Computed values

Formula	Space group	Case	Theory	Density of states within about 0.2 eV of the Fermi level [states/eV per atom]
BaRhCu2	R-3m	(11-20) surface, 8.5 Å film	DFT (PBEsol)	0.547